Computed values

r2SCAN run on O vacancy with added 2 H near the interface of SiO2 on Si(001) (model 3), at a depth of 0.3 Å in the Si from interface 1 (remark: one site in one model; one charge is only metastable; the same calculation in HSE06 missed its lab check) finished: transition level above valence band of Si (+2/+1) = -0.04 eV, transition level above valence band of Si (+2/0) = -0.81 eV, transition level above valence band of Si (+1/0) = -1.59 eV